{"compound": "Co2NiCu", "space_group": "No. 119", "system": "neutral Co vacancy (site 2 of 2), 32 atoms per supercell", "method": "DFT (r2SCAN)", "mean radial displacement of the defect's first coordination shell (positive outward) [Å]": -0.028, "maximum host-atom displacement Δr_max [Å]": 0.049}
{"compound": "Ta3NbRu4", "space_group": "No. 123", "method": "HISS", "density of electronic states g(E) within roughly 0.4 eV on either side of the Fermi level [states/eV per atom]": 0.564}
{"compound": "Cu2CdSiS2Te2", "space_group": "No. 42", "method": "DFT (LDA)", "theoretical bandgap [eV]": 0.20}
{"compound": "Hf2Zr7", "space_group": "No. 189", "system": "Nb incorporated on the Hf sublattice, 1/6 substitution", "method": "r²SCAN+SOC", "energy of substitution [eV]": 0.40}
{"compound": "cubic GaN", "system": "vanadium incorporated on the Ga sublattice, 1/16 substitution", "method": "DFT-PBEsol", "energy of substitution [eV]": 0.70}
{"compound": "AgAl6", "space_group": "No. 139", "method": "MACE-MPA-0 (machine-learned potential)", "lowest optical phonon frequency at Γ (imaginary shown as negative) [cm^-1]": 47.84}
{"compound": "Bi3InS6", "space_group": "No. 8", "method": "r²SCAN+D3(BJ)", "lattice constant a [Å]": 6.854, "lattice parameter b [Å]": 3.958, "unit cell dimension c [Å]": 18.68}
{"compound": "CaCo2SiP", "space_group": "No. 107", "system": "(100) surface, d_slab = 3.8 Å", "method": "DFT (LDA)", "workfunction [eV]": 4.23}
{"compound": "Ag2TiTe3", "space_group": "No. 36", "method": "DFT (r2SCAN)", "mean atomic volume [Å3/atom]": 31.5}
{"compound": "Pd5Ag4", "space_group": "No. 139", "method": "EAM (force field)", "G_Hill [GPa]": 39.21, "polycrystalline Young's modulus (Hill) [GPa]": 108.0, "elastic constant C11 [GPa]": 208.8, "elastic constant C12 [GPa]": 94.57, "elastic constant C13 [GPa]": 132.8, "elastic constant C33 [GPa]": 178.9}
{"compound": "CuTa2O6", "space_group": "Immm", "system": "W substituting for Ta, 1 in 8", "method": "DFT-PBEsol", "energy of substitution [eV]": 1.72}
{"compound": "Mo4Cr", "space_group": "No. 87", "system": "(110) surface, d_slab = 4.9 Å", "method": "hybrid DFT (HSE06)", "remark": "doubtful: it includes the strain energy of another functional's geometry", "surface energy [J m-2]": 3.55}
{"compound": "ferroelectric LiNbO3", "system": "Pd incorporated on the Li sublattice, 1/14 substitution", "method": "DFT (r2SCAN)", "lattice constant a [Å]": 5.164, "unit cell dimension c [Å]": 13.93, "⟨dNN⟩ (dopant site, 6-fold coordination) [Å]": 2.312, "ΔV/V (per-atom volumes) [%]": 1.363}
{"compound": "CsAgCl3", "space_group": "No. 139", "system": "neutral Cl vacancy (5-fold site), 40-atom supercell, referenced to the pure elements", "method": "SevenNet-l3i5 (machine-learned potential)", "formation energy [eV]": 1.02}
{"compound": "ZnTe", "space_group": "P6422", "system": "C substituting for Zn, 1 in 12", "method": "hybrid DFT (HSE06)", "lattice constant a [Å]": 4.287, "unit cell dimension c [Å]": 9.664, "⟨dNN⟩ (dopant site, 4-fold coordination) [Å]": 2.484, "ΔV/V (per-atom volumes) [%]": -2.402}
{"compound": "LaPdAg2In4", "space_group": "No. 166", "system": "neutral In vacancy (4-fold site), 32-atom supercell, referenced to the pure elements", "method": "hybrid DFT (HSE06)", "remark": "doubtful: it includes the strain energy of another functional's geometry", "formation energy [eV]": 0.86}
{"compound": "SnPtS2Te2", "space_group": "No. 44", "system": "(010) surface, d_slab = 7.8 Å", "method": "WC", "remark": "doubtful: it includes the strain energy of another functional's geometry", "surface energy [J m-2]": 0.36}
{"compound": "CsHS", "space_group": "No. 87", "system": "(101) surface, d_slab = 18.0 Å", "method": "hybrid DFT (HSE06)", "theoretical direct band gap [eV]": 4.159}
{"compound": "Na3Ca2BiO6", "space_group": "No. 70", "system": "(001) surface, d_slab = 10.0 Å", "method": "LAK", "E_vac − E_VBM [eV]": 4.47}
{"compound": "MoNiB2", "space_group": "P21/m", "method": "DFT-PBEsol", "formation enthalpy [eV atom⁻¹]": -0.42}
{"compound": "RhGe4", "space_group": "No. 152", "method": "r²SCAN+rVV10", "formation enthalpy [eV atom⁻¹]": -0.15}
{"compound": "ZnNi2Se4", "space_group": "No. 141", "system": "Ga incorporated on the Zn sublattice, 1/4 substitution", "method": "DFT (LDA)", "density of electronic states g(E) within roughly 0.4 eV on either side of the Fermi level [states/eV per atom]": 0.615}
{"compound": "Nb4SnSe8", "space_group": "No. 216", "system": "(001) surface, d_slab = 10.5 Å", "method": "TASK", "electron affinity χ [eV]": 4.34}
{"compound": "Rh2Co", "space_group": "No. 164", "system": "(10-10) surface, d_slab = 9.1 Å", "method": "DFT (r2SCAN)", "theoretical bandgap [eV]": 0.00}
{"compound": "Mg5Cd3S8", "space_group": "P-4", "system": "neutral Cd-on-Mg antisite (site 4 of 4), 32-atom cell", "method": "hybrid DFT (HSE06)", "theoretical largest spacing between adjacent energy levels near the Fermi level [eV]": 3.379, "theoretical energy of the lowest unoccupied state relative to the highest occupied state [eV]": 3.379}
{"compound": "KSnFBr2", "space_group": "P21/m", "system": "sheet, 1 layer", "method": "SCAN", "remark": "doubtful: it includes the strain energy of another functional's geometry", "formation enthalpy [eV atom⁻¹]": -1.84}
{"compound": "Sr2Cu2Zn", "space_group": "No. 71", "system": "(100) surface, d_slab = 6.3 Å", "method": "PET-OMat-S (machine-learned potential)", "surface energy [J m-2]": 0.60}
{"compound": "Pb4SnSe3S2", "space_group": "No. 8", "method": "SOGGA", "theoretical bandgap [eV]": 0.00}
{"compound": "Zr4SnPN2", "space_group": "No. 187", "method": "hybrid DFT (HSE06)", "remark": "doubtful: it includes the strain energy of another functional's geometry", "formation enthalpy [eV atom⁻¹]": -1.41}
{"compound": "Mg4Pd3Au", "space_group": "No. 166", "system": "(11-20) surface, d_slab = 4.5 Å", "method": "DFT (r2SCAN)", "remark": "doubtful", "density of electronic states g(E) within roughly 0.2 eV on either side of the Fermi level [states/eV per atom]": 0.359}
{"compound": "Ni4Cu3Al", "space_group": "No. 25", "method": "SOGGA", "density of electronic states g(E) within roughly 0.4 eV on either side of the Fermi level [states/eV per atom]": 0.805}
{"compound": "Ir2Ni", "space_group": "No. 62", "method": "PET-OMat-S (machine-learned potential)", "mean atomic volume [Å3/atom]": 13.4}